Calculations on a Ga atom (neighbours O at 1.83, 1.85, 1.87 and 1.87 Å; nearest metal Ga at 2.88 Å) in a-GaZnO (Ga:Zn = 2:1) (no defects, quench #4) with r2SCAN (remark: not checked against measurements; a learned potential made the glass) yield an initial-state ΔBE(Ga 1s) vs. the Ga mean in the defect-free film of 0.33 eV. With r2SCAN, we obtain for a Ga atom (bonded to 3 O and 1 H; to 4 O without the defect; 1.74 Å from the defect) at an O vacancy holding one H (charge +1; as H on metal; the missing O was bonded to 3 Ga; nearest metals Ga at 1.8 Å, Ga at 1.8 Å, Ga at 3.3 Å, Ga at 3.4 Å and Ga at 3.4 Å) in In-Ga-Zn oxide (amorphous, 1:3:2 metal atomic ratio) (remark: not checked against measurements; a learned potential made the glass; without the cell's charged background, about 0.2 eV higher per unit of positive charge; with the core hole its sign may differ) an initial-state ΔBE(Ga 1s) vs. the Ga mean in the defect-free film of 0.73 eV and a change in the atom's initial-state Ga 1s binding energy on introducing the defect of 0.47 eV. Calculations on a Ga atom (bonded to 4 O; 3.40 Å from the defect) (the lower in shift of 2 such) at an O vacancy (charge +2; the missing O was bonded to 1 In, 1 Ga and 1 Zn; nearest metals Ga at 1.9 Å, Zn at 2.1 Å, In at 3.0 Å, In at 3.1 Å and In at 3.4 Å) in amorphous In-Ga-Zn oxide (In:Ga:Zn = 1:2:1) with r2SCAN (remark: not checked against measurements; a learned potential made the glass; the structure isn't a minimum in HSE06; includes a lasting rearrangement of the glass; without the cell's charged background, about 0.2 eV higher per unit of positive charge; with the core hole its sign may differ) yield an initial-state ΔBE(Ga 1s) vs. the Ga mean in the defect-free film of 0.43 eV and a change in the atom's initial-state Ga 1s binding energy on introducing the defect of -0.18 eV. With r2SCAN, we obtain for a Ga atom (neighbours O at 1.86, 1.87 and 1.88 Å; H at 1.57 Å; nearest metal Zn at 3.15 Å; 1.57 Å from the defect) at an O vacancy with one H 3.5 Å away (charge -1; as H on metal; the missing O was bonded to 1 Ga and 3 Zn; the metals nearest to the vacant site are Zn at 1.5 Å, Ga at 1.7 Å, Zn at 2.0 Å, In at 3.3 Å and Ga at 3.5 Å) in amorphous In-Ga-Zn oxide (In:Ga:Zn = 3:2:1) (remark: not checked against measurements; a learned potential made the glass; metals trap two of the electrons, and in HSE06 such forms are almost never as stable as charge +1; without the cell's charged background, about 0.2 eV higher per unit of positive charge; with the core hole its sign may differ) an initial-state ΔBE(Ga 1s) vs. the Ga mean in the defect-free film of -0.04 eV and a change in the atom's initial-state Ga 1s binding energy on introducing the defect of 0.01 eV.